We ran HSE03 on Y6PdCu5 (Cmmm) and found that its density of states within about 0.4 eV of the Fermi energy is 0.574 states/eV per atom.
When a mercury dopant on a cadmium site in CdY2Ge2 (P4/mbm) (on 1 of 6 sublattice sites) is calculated with HSE06, the density of states within about 0.4 eV of the Fermi energy is 0.239 states/eV per atom.
When the AlB2P2As(100) surface (C2) (t_film = 10.3 Å) is calculated with PBEsol, the IP is 4.86 eV.
We ran optB88-vdW on a neutral H interstitial in La2Ir4Sn3Ge (P-4m2) (30-atom cell) and found that its density of states within about 0.4 eV of the Fermi energy is 0.520 states/eV per atom.
When the SnZn2AuSr(100) surface (I4mm) (t_film = 6.7 Å) is calculated with r2SCAN+SOC, the density of states within about 0.2 eV of the Fermi energy is 0.515 states/eV per atom.
When Ni2Mo (I4/mmm) is calculated with HSE06, the density of states within about 0.2 eV of the Fermi energy is 0.595 states/eV per atom and the Fermi-surface average of v_F is 5.676 10⁵ m/s.
We ran PBEsol on Sr3InO (Pm-3m) and found that its density of states within about 0.4 eV of the Fermi energy is 0.681 states/eV per atom, its VRH shear modulus G is 20.66 GPa, its aggregate Young's modulus Y (VRH) is 53.37 GPa, its elastic stiffness constant C11 is 55.80 GPa, its elastic stiffness constant C12 is 36.06 GPa and its elastic stiffness constant C44 is 33.73 GPa.
We ran PBEsol on ordered Sn0.375Ge0.625 (P-4m2) and found that its density of states within about 0.4 eV of the Fermi energy is 0.095 states/eV per atom.